DFT results

Calculations on Ru2Ga3 in I4/mmm (+1.5% uniaxial strain along [100], other dimensions held) with PBEsol (remark: without LO-TO splitting) yield a highest phonon wavenumber at q = 0 (without LO–TO splitting) of 235 1/cm.
With GFN1-xTB (tight binding), we obtain for ordered Sn₀.₄Si₀.₁Ge₀.₅ in R3m a C44 of 18.62 GPa, a VRH Poisson's ratio of 0.343, a calculated Vickers hardness (empirical relation) of 2.996 GPa, a speed of sound (longitudinal, polycrystalline) of 3.995 km/s, a shear sound speed (polycrystalline) of 1.952 km/s and an elastic Debye temperature θD of 215.9 K.
Calculations on Ca4Mg4SnGe3 in I4mm with r²SCAN+SOC yield a volume of 24.6 A^3/atom.
Calculations on VZnSe₂ in P4̄m2 with vdW-DF-C09 (remark: doubtful: it includes the strain energy of another functional's geometry) yield a formation energy per atom of -0.26 eV/atom.
Calculations on ordered AlP₀.₆₂₅Sb₀.₃₇₅ in Pm with PBEsol yield a reciprocal of the direction-averaged inverse hole effective mass of 0.308 mₑ, a Hill shear modulus of 35.84 GPa, a VRH-averaged elastic modulus E of 92.07 GPa, a VRH Poisson's ratio of 0.284 and a calculated Vickers hardness (empirical relation) of 5.412 GPa.
With PBEsol, we obtain for TlNbO₃ in P4mm (remark: doubtful: it relaxed to a cell whose proportions differ from the given one's by over 8%) a volume of 15.6 A^3/atom.
Calculations on Rb₂Ca₂H₄ClF in I4/mmm with HSE06 (remark: doubtful: it includes the strain energy of another functional's geometry) yield a formation energy per atom of -1.26 eV/atom.
With r2SCAN, we obtain for ordered In₀.₄Ga₀.₆P₀.₈Sb₀.₂ in R3m (-1.6% biaxial strain in the (0001) plane) a volume of 23.5 A^3/atom.
With r²SCAN+SOC, we obtain for ordered Hf₀.₈Zr₀.₂S₁.₈Te₀.₂ in P3m1 (+3% uniaxial strain along [11-20]) a DOS within ~0.4 eV of EF of 0.182 states/eV per atom.
With GW (G0W0 from PBE), we obtain for RbAuSe in Cmcm (on the lattice of CsAuSe) a calculated minimum direct band gap of 3.264 eV.
With OFR2, we obtain for Sr₂NiAl₂Ga in P6̄m2 a volume of 24.6 A^3/atom.
Calculations on TiPd₂ in I4/mmm (+2% uniaxial strain along [100]) with HSE06 (remark: doubtful) yield an E_strain of -3.928 meV/atom.